Calculated properties

| compound | space group | method | result |
|---|---|---|---|
| Mn1 Ni1 Zn2 | No. 139 | r2SCAN meta-GGA | manganese site moment 3.71 μ_B; nickel site moment 0.38 μ_B; zinc site moment -0.04 μ_B |
| Fe1 Ge2 La3 | No. 62 | r2SCAN meta-GGA | iron site moment 2.69 μ_B |
| In3 Ru1 Sc12 | No. 123 | r2SCAN meta-GGA | ruthenium site moment -0.17 μ_B |
| K4 Mn1 S8 Y3 | No. 166 | r²SCAN+rVV10 | manganese site moment 4.01 μ_B |
| Ag2 Ba2 Np1 S5 | No. 12 | r²SCAN+rVV10 | neptunium site moment 2.98 μ_B |
| In5 Pd4 Rh1 | No. 123 | r2SCAN meta-GGA | rhodium site moment 0.17 μ_B |
| Mn2 Ni9 Te1 | No. 123 | r2SCAN meta-GGA | manganese site moment 3.58 μ_B; tellurium site moment 0.05 μ_B |
| Cu2 Mn1 O7 Sr2 Y1 | No. 46 | r²SCAN+U | manganese site moment 3.23 μ_B |
| Cr1 Pt9 Ta2 | No. 123 | r2SCAN meta-GGA | tantalum site moment 0.08 μ_B; chromium site moment 3.59 μ_B |
| Cs8CmO6 | No. 2 | r²SCAN+rVV10 | Cm local moment m_Cm 5.61 μ_B |
| Co2 O24 P6 Ti3 V1 | No. 1 | r²SCAN+U | vanadium site moment 1.50 μ_B |
| Cs2AmO2F4 | C2/m | r2SCAN meta-GGA | americium site moment 2.60 μ_B; oxygen site moment -0.17 μ_B |